formula	space group	functional	spectral reflectance R(λ) at 450 nm [%]	spectral reflectance R(λ) at 550 nm [%]	spectral reflectance R(λ) at 633 nm [%]	spectral reflectance R(λ) at 650 nm [%]
LaZn2GaGe	P4/nmm	DFT (r2SCAN)	56	56	56	55
Y2Cu15Al2	R-3m	DFT (r2SCAN)	60	64	68	71
MgIr3B2	P6/mmm	DFT (r2SCAN)	46	45	41	39
Au3GaAl2	P21/m	DFT (r2SCAN)	64	63	62	62